## ordered PbGe0.25Sn0.75 in #3
PBEsol results
formation enthalpy: 0.21 eV/atom

## Ge4SnSi2C in #6
LDA results
mean atomic volume: 19.8 Å3/atom

## BeZn3S4 in #160
HSE06 results
remark: doubtful: it includes the strain energy of another functional's geometry
formation enthalpy: -0.96 eV/atom

## MgInGaO4 in #160, (0001) biaxial strain, ε = -3%
HSE06 results
calculated minimum direct band gap: 4.025 eV